Simulation summary

4H-silicon carbide, Te_C defect, 4H, C(k) site, q = +2, defect concentration 1×10²⁰ cm⁻³, free-carrier scattering neglected, directionally averaged; r2SCAN + T-matrix and Boltzmann transport (remark: this method missed its lab check on dopants that give free carriers; the defect's scattering is probably a little low); relative decrease in lattice thermal conductivity κL at room temperature: 67 %; excess thermal resistivity at room temperature: 4.8 m K/kW